Calculated properties

According to r2SCAN on r2SCAN+rVV10 geometries, intact adsorbed Hf(NMe2)4 on am-HfO2 with a surface F concentration of 6.7 at./nm² (coverage 0.84 × 10¹⁴ cm⁻²) (remark: one small patch, and a learned potential made the glass; the surface is metastable, as it has a lower form) has an adsorbate-induced vacuum level shift relative to the adsorbate-free surface of -1.31 eV.